First-principles data

| formula | symmetry | system | theory | remark | result |
|---|---|---|---|---|---|
| isolated neutral Br–Rb atom pair | - | lowest-energy electronic solution found, vs. two non-interacting atoms | scalar-relativistic PBE0 | not checked against measurements | interatomic potential at 0.7 Å 650.4 eV; interatomic potential at 0.8 Å 401.8 eV; interatomic potential at 0.9 Å 262.6 eV; interatomic potential at 1 Å 176.9 eV; interatomic potential at 1.1 Å 120.6 eV; interatomic potential at 1.2 Å 82.71 eV |
| aqueous reaction between the OH⁻ anion and Si(OH)$_{3}$-C(SiH$_{3}$)$_{3}$ (a cluster analogue of SiC or SiCO) that breaks the Si–C linkage | - | associative attack at 1 molar etchant, with 3 more water molecules included explicitly | LC-ωPBE-D3(BJ)/SMD//B3LYP-D4 | this method missed its lab check | activation free energy at 25 °C (largest rise from the reactants or any earlier minimum) 72.2 kJ/mol; decadic logarithm of the Eyring–Polanyi rate per bond in s⁻¹ at 25 °C with etchant at 1 mol dm⁻³ 0.1 |
| the reaction Mo(CH2CHCH2)Cp(CO)2* → Mo(CH2CHCH2)Cp(CO)* + CO* on Mo(110) precovered with 11.4 H per nm² | - | 1.75 nm² cell | rev-vdW-DF2 | this method missed its lab check on clean surfaces' barriers; no saddle, as the path falls straight to the products | peak energy of the proposed reaction pathway with respect to the gaseous reactant -3.17 eV |
| gas-phase dissociative ionization e⁻ + SiH3(tBu) → SiH3 + tBu⁺ + 2 e⁻ | - | - | PBE0-D3(BJ)//ωB97X-D3(BJ) | not checked against measurements | thermochemical reaction threshold ΔE(0 K) 9.87 eV |
| Pt5Se4 | P21/c | r2SCAN structure, axes b < a < c | LAK + Boltzmann transport with a constant mean free path | the same calculation in r2SCAN missed its lab check | apparent carrier conc. n$_{Hall}$ at 295 K (from magnitude of avg. R$_{H}$) 2.80 ×10²² cm⁻³; 295 K Hall mobility per nm of MFP 0.919 cm²/(V s) |
| decomposition of surface-bound CH$_{2}$CHC(O)CHCCHC to surface-bound CHCHC(O)CHCCHC and hydrogen adatom on Ni(111) | - | - | harmonic transition-state theory on r²SCAN+rVV10//rev-vdW-DF2 | the same calculation in rev-vdW-DF2 missed its lab check on barriers | 200 °C forward rate constant, log10(k/s⁻¹) 3.8; 300 °C forward rate constant, log10(k/s⁻¹) 5.4; 400 °C forward rate constant, log10(k/s⁻¹) 6.6; 300 °C reverse rate constant per site at unit coverages, log10(k/s⁻¹) 5.6 |
| the reaction C2H2* → 2 CH* on Rh(111) precovered with 3.0 CHC per nm² | - | 1.01 nm² cell | harmonic transition-state theory on r²SCAN+rVV10//rev-vdW-DF2 | the same calculation in rev-vdW-DF2 missed its lab check on clean surfaces' barriers; any barrier to entering the layer is left out; the slab's lower magnetic state isn't used | log10(s$_{r}$) at 300 °C, with s$_{r}$ the reactive sticking coefficient without blocking by the layer 0.0 |
| chlorine on Ni sites in the NiAl(110) / Si-terminated 3C-SiC(111) coincidence interface | - | area per solute 1.16 nm², supercell with 10:14 surface cells, rotation angle 10.9°, in-plane strains in SiC of 1.4% and -0.6% | RPBE | the same calculation in r2SCAN missed its lab check; an idealized interface, with no sites tried inside the SiC | change in ideal work of separation per segregant atom, Rice-Wang thermodynamic model, segregant on the NiAl fracture surface (negative if embrittling) -2.11 eV |
| the aqueous cleavage of the Si-O bond of Si(CH3)(OH)2-OSiH3 (a cluster model of a low-k organosilicate) by HF with H3O⁺ | - | 3 further explicit waters, etchant at 1 mol/L, its parts already together, associative path | r²SCAN-D4/SMD//B3LYP-D4 | this method missed its lab check | Gibbs free energy of the reactant complex relative to the separated reactants at 25 °C 21.5 kJ/mol; first transition-state Gibbs energy referenced to infinitely separated reactants (silicon–fluorine bond formation and 3 hydrogen transfers, 25 °C) 60.7 kJ/mol; free energy of intermediate 1 (adduct) at 25 °C with respect to the separated reactants 26.6 kJ/mol; Gibbs free energy change from the isolated reactants to the second transition state (hydrogen transfer) at 25 °C 49.4 kJ/mol; ΔG(IM2) relative to isolated reactants (adduct, T = 25 °C) 49.8 kJ/mol; Gibbs energy ΔG of the post-reactive complex relative to the reactants at infinite separation (25 °C) 8.1 kJ/mol |
| Si(100)-2×1 with the dangling bond of every dimer atom saturated by one H | - | etch step (*O)2(*SiH)SiF + HF(g) → (*O)(*SiH)SiF2 + *OH (HF breaking the Si-O back bond; O inserted in two of its back bonds), lateral cell size: 1.18 nm² | transition-state theory on HSE06-D3(BJ)//r²SCAN+rVV10 | r2SCAN+rVV10 missed its lab check on barriers | log10 of the forward rate per vacant site (s⁻¹) from the gas at a reactant partial pressure of 1 Torr and 25 °C -7.8; log10 of the forward rate per vacant site (s⁻¹) from the gas at a reactant partial pressure of 1 Torr and 250 °C -3.4; log10 of the forward rate per vacant site (s⁻¹) from the gas at a reactant partial pressure of 1 Torr and 600 °C -1.0; decadic logarithm of the barrier-crossing rate constant in s⁻¹ from the adsorbed state at 25 °C -3.6; decadic logarithm of the barrier-crossing rate constant in s⁻¹ from the adsorbed state at 250 °C 3.0; decadic logarithm of the barrier-crossing rate constant in s⁻¹ from the adsorbed state at 600 °C 6.5 |
| amorphous 2:1:1 indium-gallium-zinc oxide | - | O atom (bonded to 1 In and 2 Ga; to 2 In and 2 Ga without the defect; 2.57 Å from the defect) at an O vacancy holding two H (charge +2; as one H on metal and a hydroxyl; the missing O was bonded to 2 Ga and 1 Zn; nearest metals Ga at 1.8 Å, Ga at 1.9 Å, Zn at 2.1 Å, Ga at 2.5 Å and Ga at 3.7 Å) | r²SCAN | not checked against measurements; a learned potential made the glass; without the cell's charged background, about 0.2 eV higher per unit of positive charge; with the core hole its sign may differ | initial-state oxygen 1s core-electron binding energy minus its mean value in the film without defects 0.50 eV; initial-state O 1s core-level binding energy shift relative to the same atom in the defect-free structure -0.40 eV |
| a 4-layer stack of BN in Ab Ca Ab Bc stacking | - | sites lettered from the bottom, anions in capitals | HSE06 on r²SCAN+rVV10 geometries | not checked against measurements | VB maximum position w.r.t. the vacuum above the slab (at 0.95 of the Γ→K segment) -6.438 eV; VBM weight on layer 1 from the bottom 16 %; VBM weight on layer 2 from the bottom 76 %; VBM weight on layer 3 from the bottom 8 %; VBM weight on layer 4 from the bottom 0.00 %; conduction band minimum at M relative to the top vacuum level -0.835 eV |
| amorphous 2:1:2 indium-gallium-zinc oxide | - | Ga atom (neighbours O at 1.81, 1.84 and 1.84 Å; H at 1.65 Å; nearest metal Zn at 3.12 Å; 1.65 Å from the defect) at an O vacancy holding one H (charge -1; as H on metal; the missing O was bonded to 1 In, 1 Ga and 1 Zn; nearest metals Ga at 1.8 Å, Zn at 2.0 Å, In at 2.5 Å, Zn at 3.0 Å and Zn at 3.3 Å) | r²SCAN | not checked against measurements; a learned potential made the glass; it may ionize in a larger cell; metals trap two of the electrons, and in HSE06 such forms are almost never as stable as charge +1; includes a lasting rearrangement of the glass; without the cell's charged background, about 0.2 eV higher per unit of positive charge; with the core hole its sign may differ | initial-state gallium 1s core-electron binding energy minus its mean value in the film without defects 0.39 eV; initial-state Ga 1s core-level binding energy shift relative to the same atom in the defect-free structure 0.48 eV |
| amorphous Al2O3 on amorphous InGaZnO4 | - | added N atom (bonded to 1 Al at 1.83 Å, 1 Ga at 1.95 Å and 1 In at 2.18 Å; 0.6 Å into the amorphous InGaZnO4 from the interface) at an O vacancy with added N (charge 0; spin moment 1 μB; 0.6 Å into the amorphous InGaZnO4 from the interface) in a stack | HSE06 | one small model of the interface | ground-state N partial charge from intrinsic atomic orbitals -0.70 e |
| amorphous 5:1:6 indium-gallium-zinc oxide | - | Ga atom (bonded to 5 O; 2.70 Å from the defect) at interstitial H (charge +1; as a hydroxyl; nearest metals Zn at 2.6 Å, Ga at 2.7 Å, Zn at 2.8 Å, Zn at 2.8 Å and In at 2.9 Å) | r²SCAN | such values missed their lab check; a learned potential made the glass | ⁷¹Ga NMR quadrupolar coupling parameter C_Q 27.4 MHz; EFG tensor asymmetry 0.58 |
| bare α-Al2O3(0001) | - | C atom (bonded to 3 H and C; 2.5 Å above the adsorbate-free surface's top heavy atom; one of 2 alike) of intact adsorbed AlEt3, coverage 0.73 per nm² | r²SCAN on r²SCAN+rVV10 geometries | at best metastable, as a reacted form is lower | Bader charge on C in the ground state -0.04 e; Bader charge on core-ionised C, counting the hole's positive charge -1.11 e; number of electrons gained by the adsorbate on core-hole formation from Bader analysis, which overestimates the charge transfer 0.12; range of initial-state C 1s core-level shifts among like atoms (max − min) 0.31 eV |
| gaseous GeCl2(OH)2 | - | name: dichlorodihydroxygermane | ωB97M-V//ωB97X-D3(BJ) | - | E(cation, optimized) − E(cation, neutral geometry) -0.77 eV |
| gas-phase ion-pair formation e⁻ + iPrOH → (CH3)2COH⁺ + H⁻ + e⁻ | - | parent molecule: isopropanol | PBE0-D3(BJ)//ωB97X-D3(BJ) | not checked against measurements | thermochemical reaction threshold ΔE(0 K) 9.34 eV |
| anatase titania | - | Ta$_{i}$, at the chemical-potential limit giving the lowest formation energy, Δμ(Ta) = -1.01 eV (elemental reference) | r²SCAN with HSE06 band edges | a lower state may be missing; an unsure finite-size correction; not checked against measurements | formation energy in the +5 charge state with the Fermi level at the valence band maximum -15.20 eV; defect formation energy E^f for a mid-gap Fermi level -6.12 eV |
| interstitial H in non-crystalline Ga-Zn oxide of metal ratio Ga:Zn = 5:1 | - | average over sites | HISS | a learned potential made the glass; not checked against measurements; some of its traps are shallow in r2SCAN, and may ionise in a larger cell | trap depth E$_{c}$ − E$_{t}$ (+/−) 0.15 eV; +1/-1 defect level depth below the conduction band edge (positive = below E$_{C}$), after any hop to a lower-energy site in each charge state 0.17 eV |
| amorphous In-Ga-Zn oxide (In:Ga:Zn = 2:3:1) | - | O atom (bonded to 2 Ga and 1 Zn; to 2 Ga and 2 Zn without the defect; 2.59 Å from the defect) at interstitial H (charge -1; as H on metal; nearest metals Zn at 1.6 Å, Ga at 2.6 Å, Ga at 2.7 Å, Ga at 3.1 Å and Ga at 3.1 Å) | HSE06 on r²SCAN geometries | such values missed their lab check; a learned potential made the glass; usually not the lowest form at this charge | C_Q(¹⁷O) 5.09 MHz |
| HfZrO4 | Pc | F on O's site next to Si on Hf's site, an ordered alloy, in its lowest form at each charge | DD-r²SCAN | its two charges lie on unlike sites or axes; not checked against measurements | trap level E$_{t}$ − E$_{v}$ (+/−) 5.50 eV; pressure coefficient of the energy separation from the VBM up to the (+1/-1) level 8 meV/GPa; pressure coefficient of E$_{C}$ − ε(+1/-1) 5 meV/GPa |
| Ge(100)-(2×1), with one OH and one H on each dimer, and every OH on the same side of the row | - | band of the O-H stretch of hydrogen-bonded OH bonded to Ge (one mode per cell) at the reacting site after the step O-H* + Hf(NEtMe)4 → O-Hf(NEtMe)3* + HNEtMe, 1.3 nm² cell | rev-vdW-DF2 | the product may have lower forms | bond length averaged over the stretching bonds 1.001 angstrom |
| a-Si$_{3}$N$_{4}$ with an areal density of 4.3 per nm² for NH$_{2}$ and 4.3 per nm² for NH | - | reaction Mo(CO)6 → Mo(CO)5* + CO at a full inhibitor layer of HCOOH (bound by HCOOH + NH2* → CHO2* + NH3; 4.3 per nm²), 1.16 nm² periodic slab model | HSE06-D3(BJ)//r²SCAN+rVV10 | not checked against measurements; an unconfirmed saddle; its edge-sharing tetrahedra may be unusually reactive; one patch of a glass that a learned potential made; the slab has a lower form | transition-state energy relative to the separated reactants 0.70 eV; activation barrier from the adsorbed state 1.34 eV; change in transition-state energy on inhibition, inhibited minus uninhibited, most favourable site on each surface 0.22 eV |
| indium(III) phosphide (InP) | - | B$_{In}$, zero net charge | HSE06 (partly with r²SCAN force constants) + T-matrix and Boltzmann transport | the same calculation in r2SCAN missed its lab check | lattice heat conductivity for 1 × 10¹⁷ defects per cubic centimetre at room temperature 71.5 W/m-K; k$_{L}$ (300 K, defect conc. 1e18 cm⁻³) 69.8 W/m-K; phononic thermal conductivity at room temperature with 1 × 10¹⁹ defects per cubic centimetre 58.0 W/m-K; lattice heat conductivity for 1 × 10²⁰ defects per cubic centimetre at room temperature 28.9 W/m-K; k$_{L}$ (300 K, defect conc. 1e21 cm⁻³) 11.1 W/m-K |
| PdAsS | P213 | r2SCAN structure | PBEsol + Boltzmann transport with a constant mean free path | not checked against measurements | transverse orbital magnetoresistance Δρ/ρ at Bλ = 100 T nm (averaged over three axes) 2.1 %; transverse orbital magnetoresistance Δρ/ρ at Bλ = 1000 T nm (averaged over three axes) 57 %; orbital LMR at B × MFP = 100 T nm (mean of three axes) 0.70 %; orbital LMR at B × MFP = 1000 T nm (mean of three axes) 14 % |
| gaseous Pt(CH3)3Cp | - | 10 Pa in N$_{2}$ diluent (100 Pa) | unimolecular rate theory on ωB97M-V//PBE0-D3(BJ) | this method missed its lab check on main-group rates; faster routes may be missing | log₁₀ k$_{uni}$,tot (s⁻¹), upper bound for one-step decomposition at T = 100 °C -11.6; log₁₀ k$_{uni}$,tot (s⁻¹), upper bound for one-step decomposition at T = 200 °C -5.2; log₁₀ k$_{uni}$,tot (s⁻¹), upper bound for one-step decomposition at T = 300 °C -1.1; log₁₀ k$_{uni}$,tot (s⁻¹), upper bound for one-step decomposition at T = 400 °C 1.8; temperature for an upper-limit total one-step unimolecular decomposition rate of 0.01 s⁻¹ 275 °C |
| wurtzite beryllia | P6$_{3}$mc, hexagonal | Hf$_{Be}$, defect charge of +2 | HSE06 (partly with r²SCAN force constants) + T-matrix | not checked against measurements; the defect's scattering is probably a little low; a weak resonance can come from the cell's size; rough, as a distortion around the defect is nearly unstable | ν$_{res}$ for phonon scattering 2.9 THz |
| gas-phase ligand-exchange reaction BBr$_{3}$ + Si$_{2}$H$_{6}$ → BHBr$_{2}$ + SiH$_{3}$SiH$_{2}$Br | - | - | ωB97X-D3(BJ) | - | molar activation entropy from infinitely separated reactants along the singlet reaction path at 1 bar and 298 K -158.1 J/(mol K); ΔZPVE from the separated reactants to the singlet TS 9.1 kJ/mol |
| pristine surface of amorphous InGaZnO$_{4}$ | - | Al atom (in CH3Al; bonded to C, and to 2 O of the surface) of the adsorbed product of the step AlMe2* → AlMe* + Me* (earlier: AlMe3 monomer dissociates at its bond to Me), adsorbed at an areal density of 0.86/nm² | r²SCAN ΔSCF on r²SCAN+rVV10 geometries | not checked against measurements; one small patch, and a learned potential made the glass; the product may have lower forms | Al 2p3/2 BE shift from Al bound to 3 C in gas-phase TMA 0.20 eV; initial-state part of the Al 2p3/2 shift (relative to Al bonded to 3 C in gaseous AlMe3) 1.27 eV; final-state (screening) part of the Al 2p3/2 shift (relative to Al bonded to 3 C in gaseous AlMe3) -1.07 eV |
| the gas-phase ion-pair formation e⁻ + Mo(O)HCl → MoOCl⁺ + H⁻ + e⁻ | - | - | PBE0-D3(BJ)//ωB97X-D3(BJ) | not checked against measurements | thermochemical reaction threshold ΔE(0 K) 10.55 eV |
| gas-phase reaction Co(iPr-amd)2 + HF → CoF(iPr-amd) + HiPr-amd | - | iPr-amd: N,N'-diisopropylacetamidinato | transition-state theory on ωB97M(2)//PBE0-D3(BJ) | not checked against measurements; the saddle lies below the separated products; the reactants first form a complex; the barrier from the reactants' complex may be much higher | common logarithm of the pseudo-unimolecular rate constant in s⁻¹ at 200 °C with the co-reactant at 100 Pa 5.8; common logarithm of the pseudo-unimolecular rate constant in s⁻¹ at 300 °C with the co-reactant at 100 Pa 5.1; common logarithm of the pseudo-unimolecular rate constant in s⁻¹ at 400 °C with the co-reactant at 100 Pa 4.6 |